Simulation summary

At the DFT (r2SCAN) level, the 121Sb Mössbauer spectrum of TaNb14Sb (P4/mmm) shows a Sb IS vs. InSb of 2.74 mm/s, an eQV_zz(Sb) of 0.21 mm/s, an electric field gradient Vzz at Sb of -0.49 ×10²¹ V/m² and an EFG asymmetry parameter η at the Sb site of 0.00.

At the r2SCAN+rVV10 level, Ba2BiCuS5 (Cmc21, #36) shows an unsigned on-site spin magnetic moment (Cu, w/ SOC) of 0.42 μB.

At the DFT (r2SCAN) level, BaPbSi3O9 (P-6c2) shows an electric field gradient Vzz at Ba of 15.4 ×10²¹ V/m², an EFG asymmetry parameter η at the Ba site of 0.00, an absolute value of the nuclear quadrupole coupling constant of barium of 88.0 MHz, a highest Ba NQR frequency of 44.0 MHz, an electric field gradient Vzz at Pb of 0.46 ×10²¹ V/m² and an EFG asymmetry parameter η at the Pb site of 0.00.

At the DFT (r2SCAN) level, CuNSr (P42/mmc, #131) shows a first-neighbor distance r(Cu–N) of 1.87 Å and a first-neighbor distance r(Sr–N) of 2.64 Å.

At the r2SCAN+U shifted to the HSE06 gap level, NdVO3 (P-1) shows a RI at 589 nm (32° from the c axis) of 2.18, a RI at 589 nm (vibration direction 52° from a) of 2.22 and an index of refraction at 589 nm along a principal axis tilted 44° from b of 2.54.

According to DFT (r2SCAN), Co2CrS4 (Imma, #74) has an average electron effective mass of 1.30 m0.

According to r2SCAN with spin–orbit coupling, B10CdLa2O19 (C2, #5) has a valence-band spin splitting of 0.00 meV, a CB spin splitting of 5 meV and a spin-splitting parameter α of the conduction band of 0.07 eV Å.

At the r2SCAN+U level, SnV3O9 (Cc) shows a K0 of 40 GPa.